We ran transition-state theory on optB88-vdW//r²SCAN+rVV10 (no better than guessing on published processes) on the initial uptake of bis(ethylcyclopentadienyl)ruthenium after the inhibitor acetylacetone (enol) (100 Pa; a layer with a one-molecule gap in each cell wherever it stays) on wurtzite CoO(0001) with 5.7 bridging OH per nm² (a model of cobalt's native oxide) versus methylated amorphous SiO2 (a model of SiOCH), with 2.8 Si-CH3 and 1.4 OH per nm² (10 Pa precursor partial pressure) (remark: r2SCAN+rVV10 missed its lab check on sticking probabilities; first steps on ideal surfaces, not a film's selectivity; one patch of a glass that a learned potential made; the limits are for a further step that takes 1 s or no time; the slab may have a lower form; this approach missed its lab check on selectivity; this method nearly closes the oxide's gap; uptake on SiOCH may be too high; uptake on oxidised Co is rough) and found that its lower-bound log₁₀ uptake-rate ratio, oxidised Co/SiOCH, at 150 °C is 3.8 and its upper limit of the base-10 logarithm of the uptake rate on oxidised cobalt relative to SiOCH at 150 °C is 7.5.